Calculations on La2Pd3Sn2 (C2/m) with r2SCAN meta-GGA yield a unscreened plasma energy of free electrons of 3.57 eV, a least unscreened plasma energy over polarisations of 2.32 eV, a lowest plasmon of 12.23 eV, a plasmonic quality −ε1/ε2 at 633 nm of 0.09, a sunlight absorbed by an opaque piece of 44 % and a daylight through a 10 nm film of 28 %.
With r2SCAN meta-GGA, we obtain for Ta4NbB6 (Cmmm) a unscreened plasma energy of free electrons of 5.19 eV, a least unscreened plasma energy over polarisations of 4.91 eV, a lowest plasmon of 23.60 eV, a plasmonic quality −ε1/ε2 at 633 nm of 0.07, a sunlight absorbed by an opaque piece of 40 % and a daylight through a 10 nm film of 24 %.